| compound | symmetry | case | functional | remark | work function φ [eV] | observed |
|---|---|---|---|---|---|---|
| intermetallic Ir3Ni | Pmmm | (110) facet, 8.7 Å thick layer | TM | - | 5.44 | - |
| intermetallic Zr2CrZn | P4/mmm | (110) facet, 11.5 Å thick layer | DFT-HSE06 | - | 4.14 | - |
| Hf2RhZn | P4/mmm | (110) surface, 7.0 Å film | DFT-HSE06 | - | 4.21 | - |
| intermetallic SrRhGa | P4/nmm | (101) facet, 3.7 Å thick layer | DFT-PBEsol | - | 3.19 | - |
| PtSi | I4/mcm | (100) surface, 8.2 Å film | AM05 | - | 4.40 | PtSi (Pnma): work function = 5.4 eV (approximate mid-value of reported values) |
| intermetallic ScHfRhZn | P4mm | (110) facet, 6.9 Å thick layer | optPBE-vdW | - | 4.06 | - |
| intermetallic V5MnFe4 | P4/mmm | (110) facet, 6.0 Å thick layer | DFT-PBEsol | - | 4.76 | - |
| intermetallic LuAg4 | I4/m | (100) facet, 9.9 Å thick layer | DFT-r2SCAN | - | 4.08 | - |
| intermetallic MgHfCuZn | F-43m | (110) facet, 9.0 Å thick layer | DFT-r2SCAN | - | 4.24 | - |
| scandium silicide (Sc2Si3) | Fdd2 | (100) facet, 6.7 Å thick layer | MS1 | - | 3.48 | - |
| MgIn2 | Cm | (010) surface, 8.4 Å film | DFT-HSE06 | - | 3.53 | - |
| Ta8W | I4/mmm | (100) surface, 4.9 Å film | DFT-PBEsol | - | 3.82 | - |
| intermetallic CoPt | - | slab model of the (001) surface, thickness t ≈ 7 Å | DFT-r2SCAN | - | 5.30 | - |
| copper molybdenum chloride (Cu2MoCl6) | R-3 | nanosheet, 2 ML | MS-B86bl | - | 5.73 | - |
| intermetallic Mg2NiAg | Fm-3m | (110) facet, 6.7 Å thick layer | HLE17 | - | 4.34 | - |
| hafnium selenide (HfSe3) | - | iodine atom occupying a selenium lattice site (3-fold site) in a sheet, substituted fraction x = 1/48 | DFT (LDA) | - | 5.46 | - |
| strontium iridium cobalt oxide (SrIrCoO6) | P312 | (11-20) facet, 10.1 Å thick layer | DFT (LDA) | doubtful | 5.82 | - |
| intermetallic CaMg2Cu4 | I4/mmm | (100) facet, 13.1 Å thick layer | SG4 | - | 3.88 | - |
| Ce2O2S | P-3m1 | (11-20) facet, 7.8 Å thick layer | DFT-PBEsol | - | 2.14 | - |
| intermetallic Fe4PtNi | Pmmm | (110) facet, 6.2 Å thick layer | HSE12s | - | 4.58 | - |
| Sr2CuGa | R3m | (11-20) surface, 8.7 Å film | DFT-r2SCAN | - | 2.85 | - |
| intermetallic WRh | - | slab model of the (110) surface, t_film ≈ 8 Å, surface ∥ parent {100}_cubic, outermost Rh → Ir | WC | - | 5.09 | - |
| titanium selenide (Ti3Se) | I-4 | (110) facet, 14.2 Å thick layer | DFT-HSE06 | - | 3.17 | - |
| intermetallic SrMg2InSn | I4mm | (100) facet, 11.7 Å thick layer | DFT-HSE06 | doubtful: the k-mesh, or the interpolation on it, may be too coarse | 3.58 | - |